First-principles data

## Al4 Ni1 Pd1 Ru4 [Amm2], -0.5% uniaxial strain parallel to [001]
HSE06 results
N(E) within ~0.2 eV of E_F: 0.678 states/eV per atom
E(ε) − E(0): 0.224 meV per atom
uniaxial stress σ (positive in tension): -1.021 GPa

## GaAl2As2Sb [Cm]
HSE06 results
computed band-gap energy: 1.5 eV

## LiNa2BN2 [I4/mmm]
LDA results
remark: doubtful
reciprocal of the direction-averaged inverse hole effective mass: 2.411 m₀

## quaternary Heusler MnCoNiSn, under biaxial strain of -0.5% in the (001) plane
r²SCAN results
lowest optical phonon frequency at Γ (imaginary shown as negative): 192.9 1/cm